DFT results

According to r²SCAN+D3(BJ), DySBr in Pmmn has a volume of 29.1 Å³ per atom.
According to LDA, the (100) surface plane of BaAu2Sn2 in P4/nmm, #129 (t_film = 4.8 Å) has a work function of 3.31 eV.